LDA predicts that Hg4Zn2Se2STe3 [Pm] (remark: doubtful: it includes the strain energy of another functional's geometry) has an E_mix (ref. Hg4Zn2Se3Te3 and Hg4Zn2S3Te3, both Pm) of -0.256 meV atom⁻¹.